compound; space group; method; abs(C_Q) for Cl [MHz]; maximum chlorine nuclear quadrupole resonance (NQR) frequency [MHz]
BaMgCdCl6; P-31c, no. 163; r2SCAN+rVV10; 12.2; 6.27